Calculated properties

trigonal TaGeSi (P3212) was studied in r²SCAN, where its B0 equals 179 GPa.

Within G0W0@r2SCAN, cubic Dy2O3 (remark: 4f levels left out) is found to have a lowest direct Eg^QP (G0W0 from r2SCAN) of 6.09 eV and a r2SCAN-based G0W0 direct–fundamental gap difference of 0.03 eV. In experiments on Dy2O3 (Ia-3), the band gap is 5.0 eV.